Computed values

Compound	Symmetry	Case	Theory	Remark	Result
wurtzite GaP	P63mc	+0.5% biaxial strain in the (11-20) plane	MS-B86bl	-	energy difference ΔE with respect to the unstrained lattice 0.740 meV/atom; average in-plane stress (tensile positive) 1.094 GPa
Mg2IrPtCu4	I4/mmm, no. 139	-	HSE	-	volume per atom 13.7 A^3/atom
CuNi2Co3	P4/mmm	-	GGA-PBEsol	-	magnetization M 1.04 μB per atom
NaCl-type barium oxide	-	(001) biaxial strain, ε = -2.4%	r²SCAN	-	energy difference ΔE with respect to the unstrained lattice 12.25 meV/atom; average in-plane stress (tensile positive) -4.080 GPa
SnPbGe2	Pmc21, no. 26	-	r²SCAN	-	Debye temperature derived from elastic moduli 226.2 K
Ba3Lu2O6	I4/mmm, no. 139	-	MACE-MPA-0 (machine-learned potential)	-	formation energy -3.17 eV per atom
Na2SiS3	Cmc21	-	GGA-PBEsol	-	formation energy -1.01 eV per atom
K2Li4BiAs	Pmm2, no. 25	-	r²SCAN	-	a 4.653 Å; b lattice parameter 6.909 Å; cell parameter along the c axis 6.520 Å; mass per unit volume 3.089 g/cm³; avg. NN distance rNN 2.817 Å
Mo3In	Cmmm	-	r²SCAN	-	density of states within about 0.2 eV of the Fermi energy 0.610 states/eV per atom; avg. Fermi velocity vF 5.036 10⁵ m/s; direction-averaged ωp 5.521 eV; product of resistivity and electron mean free path, averaged over directions 9.604 10⁻¹⁶ Ω m²
ordered Cs0.5K0.5LiTe	P-3m1, no. 164	-	PET-OMAD-S+D3(BJ) (machine-learned potential)	-	elastic modulus C44 17.60 GPa; Hill-averaged Poisson ratio 0.210; aggregate compressional wave velocity VP 3.213 km/s; aggregate shear-wave velocity VS 1.946 km/s; Debye temperature derived from elastic moduli 206.7 K
Cd4SbAsBr2	I-4, no. 82	-	HSE	-	calculated energy band gap 1.25 eV
Cd2HgSSe2	P3m1, no. 156	-	AM05	doubtful: it includes the strain energy of another functional's geometry	formation energy -0.44 eV per atom
germanium tetrafluoride	I-43m, no. 217	under an applied pressure of 3 GPa	DD-RSH-CAM	-	calculated direct band gap 13.26 eV
In2AlAs2N	Imm2, no. 44	-	BEEF-vdW	-	volume per atom 22.2 A^3/atom
VCo3Al2	P4/mmm, no. 123	-	SevenNet-0 (machine-learned potential)	-	Voigt–Reuss–Hill shear modulus 59.16 GPa; E_Hill 161.0 GPa; elastic modulus C11 219.3 GPa; elastic modulus C12 179.7 GPa; elastic modulus C13 171.3 GPa; elastic modulus C33 255.7 GPa
BaSiCl4F2	I4/mmm, no. 139	-	rSCAN	doubtful: it includes the strain energy of another functional's geometry	formation energy -2.37 eV per atom
Ti4Ga3Si5	Cm, no. 8	-	PET-OMat-S (machine-learned potential)	-	B0 115 GPa
zinc hexafluorotitanate	Fm-3m, no. 225	(001) biaxial strain, ε = -1.5%	HSE	-	calculated energy band gap 6.57 eV
In2BiSb	P-4m2	-	r²SCAN	-	lattice thermal conductivity κL along c at 300 K 6.175 W/m-K
Ag5BiF8	C2/m, no. 12	-	GGA-PBEsol	-	Debye temperature derived from elastic moduli 124.6 K
GeSi2	P-3m1, no. 164	(0001) biaxial strain, ε = +1.5%	GGA-PBEsol	-	calculated energy band gap 0.37 eV
MoRu3Al2	P4/mmm, no. 123	-	r²SCAN	without LO-TO splitting	highest Γ-point phonon frequency 353 cm^-1
Li4Br2IClF4	Amm2, no. 38	-	r²SCAN	-	calculated direct band gap 1.227 eV
AgCdInS3	Cm, no. 8	-	GGA-PBEsol	-	lowest zone-center optical phonon frequency (negative if imaginary) 34.91 cm^-1